A neutral O vacancy in Yb2ScTaO6 (P21/c) was studied in r2SCAN with the RPA's correction, where its RPA-corrected E_f(V_O) equals 6.65 eV.